{"formula": "Y3SnTe2", "sg": "C2/c", "case": "P substituting for Te (site 2 of 2), 1 in 12", "xc": "r²SCAN", "substitution energy [eV]": -0.36}
{"formula": "Ag12Zn3Ga", "sg": "P4/mmm", "case": "neutral Ag-site vacancy (site 1 of 5), relative to the pure elements, supercell of 32 atoms", "xc": "r²SCAN", "defect formation energy [eV]": 0.63}
{"formula": "Zr3RuLiZn", "sg": "I4/mmm", "xc": "r2SCAN+SOC", "density of states within about 0.4 eV of the Fermi energy [states/eV per atom]": 0.681, "excess enthalpy over a mechanical mixture of P4/mmm Zr3RuZn2 and P4/mmm Zr3RuLi2 [meV/atom]": -44.18}
{"formula": "FePd7", "sg": "Fm-3m", "case": "neutral Pd vacancy (next to 12 Pd), 32-atom cell", "xc": "r2SCAN+rVV10", "density of states within about 0.4 eV of the Fermi energy [states/eV per atom]": 0.976, "spin polarisation in the vicinity of the Fermi level [%]": -43.38, "total spin magnetic moment of the cell [μ_B]": 23.77, "largest local spin magnetic moment μ_spin [μ_B]": 3.618}
{"formula": "Ta3W2Ru", "sg": "P4/mmm", "xc": "r2SCAN+SOC", "remark": "doubtful: it includes the strain energy of another functional's geometry", "ΔHf [eV/atom]": -0.26}
{"formula": "GeBiTe3", "sg": "P-1", "case": "neutral Te vacancy (6-fold site), 30-atom cell, from the pure elements", "xc": "LDA", "remark": "doubtful: it includes the strain energy of another functional's geometry", "defect formation energy [eV]": 0.82}
{"formula": "MnAu2Zn", "sg": "Fm-3m", "case": "(110) facet, film 8.9 angstroms in thickness", "xc": "HSE06", "remark": "doubtful", "spin polarisation in the vicinity of the Fermi level [%]": -3.96}
{"formula": "Ti4Nb3Pt2", "sg": "P-3m1", "case": "(0001) surface, 8.4 Å film", "xc": "HSE06", "calculated Eg [eV]": 0.00}
{"formula": "Au2Cu", "sg": "Pnma", "case": "(010) surface, 6.0 Å film", "xc": "WC", "remark": "doubtful: it includes the strain energy of another functional's geometry", "surface formation energy [J/m2]": 1.61}
{"formula": "Ti2Sn3S4Se6", "sg": "Cm", "xc": "HISS", "calculated minimum direct band gap [eV]": 1.550}
{"formula": "Sc3AgIn2", "sg": "P4/mmm", "case": "neutral N in an interstitial position, relative to the pure elements, supercell of 24 atoms", "xc": "PBEsol", "defect formation energy [eV]": -2.00}
{"formula": "CaLaZnIn", "sg": "F-43m", "xc": "vdW-DF3-opt1", "calculated Eg [eV]": 0.00}